First-principles data

Mg transport along the coincidence interface of Ru(0001) with TiN(111), Ti-terminated, domain-matched at 16:13 surface unit cells, 13.9° twist, TiN carrying strains of 0.3% and 0.3%
functional: r²SCAN
remark: this method missed its lab check; an idealized interface
energy of the substitutional Mg above the most stable state of Mg there: 0.00 eV
energy of the pair of substitutional Mg and a vacancy on Ru sites above the most stable state of Mg there: 1.57 eV

ordered Mg0.75Cd0.25Te (P-43m, #215), Ru replacing Cd, chemically ordered alloy
functional: r2SCAN+rVV10 with HSE06 band edges
highest stable charge: 2 e
lowest stable charge: -1 e

SiHI2 adsorbed on Si-terminated MnP-type RhSi(011) (axes b < a < c) precovered with 4.4 CH2CHCH2 per nm², slab area 1.58 × 10⁻¹⁴ cm² per cell
functional: RPBE//rev-vdW-DF2
remark: the same calculation in rev-vdW-DF2 missed its lab check on clean surfaces; the layer rearranges into a higher form than its reference, and a lower one may exist
formation energy (against HI(g), SiH4(g) and H2(g)): -0.37 eV

CF2 adsorbed on Ge(110), with one H on each top Ge atom, coverage 0.74 per nm², intact
functional: r2SCAN+rVV10
remark: at best metastable, as a reacted form is lower in r2SCAN+rVV10
shortest bond from adsorbate C to surface H: 1.23 Å
largest change in C-F bond length on adsorption: 0.031 Å

homogeneous gas-phase protolytic reaction between Ru(NH2)F4 and NH3 producing Ru(NH2)2F3 and HF
functional: PBE0-D3(BJ)//ωB97X-D3(BJ)
remark: the same calculation in ωB97M-V missed its lab check on activation energies
activation enthalpy at 298 K (from separated reactants, doublet path): -41.6 kJ/mol

Ta on the Co site at the Σ11 (113)[1-10] symmetric tilt grain boundary in fluorite CoSi2, areal solute density 1/0.94 nm⁻²
functional: PBEsol
remark: not checked against measurements
segregation energy from its most stable form, off the lattice sites beside an empty Co site, in bulk CoSi2 (negative if bound) (most stable site): -1.50 eV

overall reaction WCl5(g) + (5/3) NH3(g) = W(s) + (5/6) N2(g) + 5 HCl(g)
functional: ωB97M(2) with measured sublimation enthalpies
remark: the same calculation in ωB97M-V missed its lab check
reaction enthalpy at 298 K: 1.10 eV

(2×1)-reconstructed Si(100) surface with each dimer capped by one NH2 and one H and all NH2 on the same side of the row, band of the Hf-N stretch of N bonded to two C and Hf (mixed with the rock of CH3 bonded to C; rock of CH3 bonded to N; the higher in wavenumber of 2 such; 2 modes per cell) at the reacting site after the step N-H* + Hf(NEtMe)4 → N-Hf(NEtMe)3* + HNEtMe, computational cell 1.2 nm² in area
functional: PBEsol
remark: not checked against measurements; the product may have lower forms
infrared intensity (per cell, field normal to the surface): 2.2 km/mol

amorphous InGaZnO4 quenched at 3 K/ps, O atom (bonded to 1 In, 1 Ga and 1 Zn; 3.54 Å from the defect) at interstitial H (charge -1; as H on metal; nearest metals Ga at 1.8 Å, In at 1.9 Å, Ga at 2.6 Å, In at 2.8 Å and Zn at 3.5 Å)
functional: HSE06 on r2SCAN geometries
remark: such values missed their lab check; a learned potential made the glass; usually not the lowest form at this charge; includes a lasting rearrangement of the glass
quadrupole coupling C_Q of ¹⁷O: 5.46 MHz

reaction CNH* → NH* + C* on Al/Cu-terminated η2-CuAl(001) (axes b < c < a)
functional: harmonic transition-state theory on optB88-vdW//rev-vdW-DF2
remark: the same calculation in rev-vdW-DF2 missed its lab check on barriers; the surface itself rearranges
log10 of the forward rate constant in s⁻¹ (200 °C): 2.1
log10 of the forward rate constant in s⁻¹ (300 °C): 4.0
log10 of the forward rate constant in s⁻¹ (400 °C): 5.4
log10 of the backward rate constant in s⁻¹ (300 °C, per site at unit coverages): -0.1

unpassivated (10-10) face of wurtzite ZnO, ordered monolayer of the thiol C11H24S (R-SH → RS* + H*, R = undecyl, H* on a surface anion), surface density 4.47 molecules per nm², 3 in each cell
functional: rev-vdW-DF2
remark: this kind of calculation missed its lab check; such changes were mostly too negative
change in work function on coating (the step in the vacuum level, with no band bending): -0.83 eV

HfSiO4 (I41/amd, #141), Bi replacing Hf, charge 0, spin 1/2, about D2d symmetry, nucleus: Si with 4 O at 1.62 to 1.63 Å, 3.67 Å from the atom with the most spin, mean of 4 alike
functional: HSE06
remark: the isotropic part lacks core polarization
principal ²⁹Si hyperfine value (smallest in size): -4.84 MHz
principal ²⁹Si hyperfine value (middle in size): -4.87 MHz
principal ²⁹Si hyperfine value (largest in size): -9.09 MHz

(101) surface of α-cristobalite SiO2 with 4.9 Q³ silanols/nm², band of the C-H stretch of CH bonded to two C and Hf (10 modes per cell) at the reacting site after the step O-H* + HfCp2Me2 → O-Hf(C5H5)2Me* + CH4, computational cell 1.6 nm² in area
functional: PBEsol
remark: the product may have lower forms
mean length of the stretching bonds: 1.091 Å

Be-substituted polar orthorhombic ZrO2 with Be on 3.12% of cation sites and 1.56% of the O sites vacant to compensate it, ε = -2% (biaxial), (001) film, Zr31BeO63 SQS supercell, uniform P reversal, spacer and polar layers trading places
functional: r²SCAN
remark: the same calculation in r2SCAN+rVV10 missed its lab check; real films switch at far lower fields
intrinsic coercive field from the path's steepest slope (forward): 7.1 MV/cm
intrinsic coercive field from the path's steepest slope (backward): 8.1 MV/cm

wurtzite AlN (P63mc), W on Al's site, charge +1, spin 1, about C3v symmetry, nucleus: Al with 4 N at 1.89 to 1.91 Å, 3.26 Å from the atom with the most spin, mean of 3 alike
functional: HSE06
remark: the isotropic part lacks core polarization
isotropic ²⁷Al hyperfine coupling a: 9.52 MHz
axial ²⁷Al hyperfine coupling b (A∥ = a + 2b): 1.00 MHz

gas-phase dissociative ionization e⁻ + Si(OMe)3(Me-amd) → Si(OMe)3 + Me-amd⁺ (rearranged) + 2 e⁻, Me-amd: N,N'-dimethylacetamidinato
functional: PBE0-D3(BJ)//ωB97X-D3(BJ)
remark: not checked against measurements
thermochemical threshold energy at 0 K: 12.39 eV